Calculated properties

r²SCAN predicts that orthorhombic Na4Cr2O8·3H2O in Fdd2 has a ΔEf of -1.7 eV atom⁻¹.